Li2TbTl (Fm-3m), temperature: 300, doping: 20 by GGA-PBEsol (remark: 4f levels left out) → n-type conductivity mass at 300 K and a doping level of 10²⁰ cm⁻³ 0.37 m₀, Nv*K* for electrons (n = 10²⁰ cm⁻³, T = 300 K) 9.8, inertial (conductivity) effective mass at 300 K with 10²⁰ holes/cm³ 0.43 m₀, complexity factor Nv*K* at a hole doping level of 10²⁰ cm⁻³ and T = 300 K 3.7
CaAuSb (F-43m), temperature: 300, doping: 20 by r²SCAN → n-type conductivity mass at 300 K and a doping level of 10²⁰ cm⁻³ 0.36 m₀, Nv*K* for electrons (n = 10²⁰ cm⁻³, T = 300 K) 24.3, doping-optimised n-type power factor along the most favourable axis at 300 K for a 10 fs scattering time 63.3 μW/(cm K²), inertial (conductivity) effective mass at 300 K with 10²⁰ holes/cm³ 0.23 m₀, complexity factor Nv*K* at a hole doping level of 10²⁰ cm⁻³ and T = 300 K 1.1
Pt2SeS (P-4m2), temperature: 300, doping: 20 by r²SCAN with spin-orbit coupling → n-type conductivity mass at 300 K and a doping level of 10²⁰ cm⁻³ 0.89 m₀, n-type PF_max (300 K, τ = 10 fs) 4.4 μW/(cm K²), doping-optimised n-type power factor along the most favourable axis at 300 K for a 10 fs scattering time 5.3 μW/(cm K²), inertial (conductivity) effective mass at 300 K with 10²⁰ holes/cm³ 0.93 m₀, peak thermoelectric power factor (PF) for holes at 300 K with a constant relaxation time of 10 fs 29.1 μW/(cm K²), peak thermoelectric power factor (PF) for holes along the most favourable axis at 300 K with a constant relaxation time of 10 fs 31.3 μW/(cm K²)
rock salt terbium arsenide by r²SCAN with spin-orbit coupling → n-type conductivity mass at 300 K and a doping level of 10²⁰ cm⁻³ 0.20 m₀, inertial (conductivity) effective mass at 300 K with 10²⁰ holes/cm³ 0.29 m₀
K2RhInH6 (Fm-3m), temperature: 300, doping: 20 by r²SCAN → n-type conductivity mass at 300 K and a doping level of 10²⁰ cm⁻³ 0.28 m₀, Nv*K* for electrons (n = 10²⁰ cm⁻³, T = 300 K) 34.3, doping-optimised n-type power factor along the most favourable axis at 300 K for a 10 fs scattering time 70.7 μW/(cm K²), complexity factor Nv*K* at a hole doping level of 10²⁰ cm⁻³ and T = 300 K 4.1, peak thermoelectric power factor (PF) for holes along the most favourable axis at 300 K with a constant relaxation time of 10 fs 7.1 μW/(cm K²)
AuTe2Cl (Cmcm), temperature: 300, doping: 20 by r²SCAN → n-type conductivity mass at 300 K and a doping level of 10²⁰ cm⁻³ 0.42 m₀, Nv*K* for electrons (n = 10²⁰ cm⁻³, T = 300 K) 3.7, inertial (conductivity) effective mass at 300 K with 10²⁰ holes/cm³ 0.16 m₀, complexity factor Nv*K* at a hole doping level of 10²⁰ cm⁻³ and T = 300 K 2.1, two-signed thermopower at 300 K 0 μV K⁻¹
GaAlO3 (R-3), temperature: 300, doping: 20 by r²SCAN → n-type conductivity mass at 300 K and a doping level of 10²⁰ cm⁻³ 0.38 m₀, Nv*K* for electrons (n = 10²⁰ cm⁻³, T = 300 K) 0.9, n-type PF_max (300 K, τ = 10 fs) 2.4 μW/(cm K²), doping-optimised n-type power factor along the most favourable axis at 300 K for a 10 fs scattering time 2.5 μW/(cm K²), ratio of the maximum n-type power factor along the best axis to the worst-axis power factor at the same carrier concentration and 300 K 1.0, inertial (conductivity) effective mass at 300 K with 10²⁰ holes/cm³ 2.26 m₀